- Nb<sub>3</sub>Si<sub>2</sub> [P4/mbm], Ag dopant on a Si site, site fraction 1/12: HSE06 hybrid DFT substitution energy 2.44 eV
- CoHfSi [Pnma], Bi dopant on a Co site, site fraction 1/8: HSE06 hybrid DFT substitution energy 3.67 eV
- GaBPAs [R3m], Zn substituting for Ga, under -1.2% of biaxial strain in the (0001) plane (on the ordered crystal's own axes), 1 in 7: WC (remark: doubtful: it includes the strain energy of another functional's geometry) substitution energy 0.23 eV
- WAlO4 [C2/m], Se substituting for O (site 3 of 3), 1 in 24: HSE06 hybrid DFT substitution energy 7.78 eV
- AgCuHgGeSe4 [I-4], Ga substituting for Hg, 1 in 4: MACE-MPA-0 (machine-learned potential) substitution energy -0.44 eV
- InCuSiO<sub>4</sub> [Imma], Ga dopant on a Si site, site fraction 1/6: optB86b-vdW (remark: doubtful: it includes the strain energy of another functional's geometry) substitution energy 2.45 eV
- In4N3As [Pmm2], Ge substituting for In (next to 2 N), 1 in 16: HSE06 hybrid DFT (remark: doubtful: it includes the strain energy of another functional's geometry) substitution energy 0.37 eV
- Heusler AlCu<sub>2</sub>Ti, Si dopant on an Al site, site fraction 1/8: DFT (PBEsol) substitution energy 0.40 eV
- K3ZnF6 [I4/m], Cs substituting for K (8-fold site), 1 in 9: DFT (PBEsol) substitution energy -0.01 eV
- AlGaB<sub>2</sub>As<sub>4</sub> [Amm2], Zn dopant on a Ga site, site fraction 1/4: HSE06 hybrid DFT (remark: doubtful: it includes the strain energy of another functional's geometry) substitution energy 0.64 eV
- chalcostibite copper antimony disulfide, Cr dopant on a Cu site, site fraction 1/8: HSE06 hybrid DFT (remark: doubtful: it includes the strain energy of another functional's geometry) substitution energy 0.06 eV
- AlGa<sub>2</sub>AsSb<sub>2</sub> [P2], Ge dopant on a Sb site (site 3 of 3), site fraction 1/8: DFT (PBEsol) substitution energy 0.45 eV
- Bi<sub>4</sub>Sr<sub>8</sub>OF<sub>2</sub> [I4/mmm], Se dopant on a Bi site (14-fold site), site fraction 1/8: r2SCAN meta-GGA (remark: doubtful) substitution energy -0.61 eV
- B2 cobalt aluminide, Ni dopant on a Co site, site fraction 1/16: r2SCAN meta-GGA substitution energy -0.01 eV
- Na2MgAlF7 [Imma], S substituting for F (next to 1 Al), 1 in 28: SevenNet-0 (machine-learned potential) substitution energy 5.50 eV
- δ-chromium, Be at a substitutional site (12-fold site), site fraction 1/32: r2SCAN meta-GGA substitution energy 0.02 eV
- Ti4MnCu [P4/mmm], Hf substituting for Ti (13-fold site), 1 in 16: optPBE-vdW (remark: doubtful: it includes the strain energy of another functional's geometry) substitution energy 0.34 eV
- TiNbCo4Al2 [P-4m2], Ta substituting for Nb, 1 in 4: SG4 substitution energy -0.10 eV
- La6SbTe3S2 [C2/m], P substituting for S, 1 in 6: MACE-MPA-0 (machine-learned potential) substitution energy 0.75 eV
- Hf2NbS3Te3 [P3m1], Bi substituting for Te (site 2 of 3), 1 in 12: PET-OMAD-S (machine-learned potential) (remark: doubtful: it includes the strain energy of another functional's geometry) substitution energy 1.22 eV
- Ir<sub>3</sub>Cr [Pm-3m], vanadium dopant on a Cr site, site fraction 1/8: r2SCAN meta-GGA substitution energy -0.98 eV
- Rb2GeAs2 [Ibam], S substituting for As, 1 in 12: DFT (PBEsol) (remark: doubtful: it relaxed to a cell whose proportions differ from the given one's by over 8%) substitution energy -0.53 eV
- TaSi2 [P3112], Mn substituting for Ta, 1 in 9: MACE-MPA-0 (machine-learned potential) substitution energy 1.06 eV
- ZrOTe [P4/nmm], I dopant on a Te site, site fraction 1/8: r2SCAN meta-GGA (remark: doubtful: it includes the strain energy of another functional's geometry) substitution energy 0.18 eV
- SnHfO<sub>4</sub> [I-4m2], Sc dopant on a Hf site, site fraction 1/5: SevenNet-0 (machine-learned potential) substitution energy 2.19 eV
- benitoite-type BaSi<sub>4</sub>O<sub>9</sub>, Pt dopant on a Si site (6-fold site), site fraction 1/8: DFT-LDA (remark: doubtful: it includes the strain energy of another functional's geometry) substitution energy 7.59 eV
- Nb<sub>5</sub>Se<sub>4</sub> [I4/m], Y dopant on a Nb site (7-fold site), site fraction 1/15: MACE-MPA-0 (machine-learned potential) substitution energy -0.63 eV
- AlB2-type scandium diboride, O dopant on a B site, site fraction 1/16: DFT-LDA substitution energy -1.21 eV
- Au6CuInSn8 [P-3m1], Al substituting for Sn (site 2 of 4), 1 in 24: BEEF-vdW substitution energy 0.00 eV
- 9M-barium iridate, Cu dopant on an Ir site (site 2 of 4), site fraction 1/6: DFT (PBEsol) (remark: doubtful) substitution energy 0.33 eV
- cadmium germanium phosphide chalcopyrite, vanadium dopant on a Ge site, site fraction 1/8: BEEF-vdW (remark: doubtful: it includes the strain energy of another functional's geometry) substitution energy 0.12 eV
- ReMo<sub>3</sub>S<sub>6</sub>Te<sub>2</sub> [P1], Cl dopant on a S site (site 6 of 6), site fraction 1/12: PET-OMAD-S (machine-learned potential) (remark: doubtful: it includes the strain energy of another functional's geometry) substitution energy 0.80 eV